Calculated properties

Task: estimate the r2SCAN+rVV10 result for Pnnm InS(010) on P-3c1 Mg4Nb2O9(0001).
Answer: W_sep 0.459 J m-2, shortest film–substrate distance 2.55 Å and dipole potential step across the interface 0.244 eV

Task: estimate the r2SCAN+rVV10 result for Ta3N5(001) [Cmcm] on top of MgBr2(0001) [P-3m1].
Answer: W_sep 0.295 J m-2, shortest film–substrate distance 3.16 Å and dipole potential step across the interface 0.677 eV

Task: estimate the r2SCAN+rVV10 result for PbTiO3(100) [Pm-3m] on top of NaCl(100) [Fm-3m].
Answer: W_sep 1.06 J m-2, shortest film–substrate distance 2.53 Å and dipole potential step across the interface -0.307 eV

Task: estimate the r2SCAN+rVV10 result for Ta5N6(0001) [P6_3/mcm] on top of GeSe(100) [Pnma] (remark: this method failed a lab check: work of separation).
Answer: W_sep 2.01 J m-2

Task: estimate the r2SCAN+rVV10 result for NbB2(10-11) [P6/mmm] on top of YVO4(110) [I4_1/amd] (remark: this method failed a lab check: work of separation).
Answer: W_sep 1.06 J m-2

Task: estimate the r2SCAN+rVV10 result for FeP2(010) [Pnnm] on top of ZnO(10-10) [P6_3mc].
Answer: W_sep 0.899 J m-2, shortest film–substrate distance 1.64 Å and dipole potential step across the interface 0.716 eV

Task: estimate the r2SCAN+rVV10 result for P6/mmm TaB2(0001) on Im-3m W(100), fit 4.
Answer: W_sep 5.82 J m-2, shortest film–substrate distance 2.60 Å and work function of TaB2 minus that of W 0.688 eV

Q: What does r2SCAN+rVV10 give for Cu(111) [Fm-3m] on top of YH2(111) [Fm-3m]?
A: The W_sep is 2.11 J m-2, the shortest film–substrate distance is 1.82 Å and the work function of Cu minus that of YH2 is 2.14 eV.

Task: estimate the r2SCAN+rVV10 result for Mg(0001) [P6_3/mmc] on top of Co2MnGe(111) [Fm-3m].
Answer: W_sep 2.85 J m-2, shortest film–substrate distance 2.53 Å and work function of Mg minus that of Co2MnGe -0.206 eV

Q: What does r2SCAN+rVV10 give for LaOF(101) [P4/nmm] on top of CaSO4(100) [Cmcm]?
A: The W_sep is 0.566 J m-2, the shortest film–substrate distance is 2.27 Å and the dipole potential step across the interface is -0.604 eV.

Task: estimate the r2SCAN+rVV10 result for R-3m B6O(01-12) on Fm-3m ZrO2(110).
Answer: W_sep 2.99 J m-2, shortest film–substrate distance 1.44 Å and dipole potential step across the interface 2.10 eV

Task: estimate the r2SCAN+rVV10 result for SrTiO3(110) [Pm-3m] on top of HgCdTe2(100) [P-4m2] [zincblende (110)].
Answer: W_sep 0.328 J m-2, shortest film–substrate distance 2.26 Å and dipole potential step across the interface -0.0880 eV

Task: estimate the r2SCAN+rVV10 result for RbYS2(10-14) [R-3m] on top of CdSe(110) [F-43m].
Answer: W_sep 0.504 J m-2, shortest film–substrate distance 2.57 Å and dipole potential step across the interface -1.10 eV

Q: What does r2SCAN+rVV10 give for InS(010) [Pnnm] on top of Sr2NI(10-14) [R-3m]?
A: The W_sep is 0.916 J m-2, the shortest film–substrate distance is 2.30 Å and the dipole potential step across the interface is 3.43 eV.

Q: What does r2SCAN+rVV10 give for Sb(0001) deposited on orthorhombic perovskite-structured LaScO3(001) (remark: this method failed a lab check: a work of adhesion's change between two substrates)?
A: The W_sep is 0.380 J m-2 and the work of adhesion (capped at twice the metal surface energy) is 0.378 J m-2.

Q: What does r2SCAN+rVV10 give for CsH(110) [Fm-3m] on top of CuGaSe2(110) [I-42d]?
A: The W_sep is 1.03 J m-2, the shortest film–substrate distance is 1.58 Å and the dipole potential step across the interface is -2.27 eV.